Q: What does DFT (r2SCAN) give for a (100) slab of BaO3Tc (space group No. 221)?
A: The surface energy γ is 1.3 J/m².

Task: estimate the DFT (r2SCAN) result for a (001) slab of As2Ca8S5 (space group No. 12).
Answer: surface energy γ 0.7 J/m²